DFT results

At the r2SCAN + spin-orbit coupling level, holes in iridium(III) selenide (Ir2Se3) (R-3c) (remark: The undoped crystal's own electrons and holes change the coefficient by 10 μV/K or more up to 10¹⁸ per cm³ at 600 K and up to 10¹⁹ at 900 K, and the second set's often at heavier doping and lower temperature too. Those values hang on the gap, and on giving electrons and holes the same relaxation time. r2SCAN usually makes a gap too narrow. HSE06 gives these bands a gap of 1.07 eV) shows a maximum power factor per unit relaxation time (PF/τ) at 300 K of 20 ×10¹⁰ W/(m K² s), a maximum power factor per unit relaxation time (PF/τ) at 600 K of 42 ×10¹⁰ W/(m K² s) and a maximum power factor per unit relaxation time (PF/τ) at 900 K of 57 ×10¹⁰ W/(m K² s).

According to r2SCAN + spin-orbit coupling, Cu2CdSiSeS3 (Cm) (remark: The undoped crystal's own electrons and holes change the coefficient by 10 μV/K or more up to 10¹⁸ per cm³ at 900 K, and the second set's often at heavier doping and lower temperature too. Those values hang on the gap, and on giving electrons and holes the same relaxation time. r2SCAN usually makes a gap too narrow. HSE06 gives these bands a gap of 2.08 eV) has an intrinsic carrier conc. (T = 900 K) of 3.6e+16 cm^-3.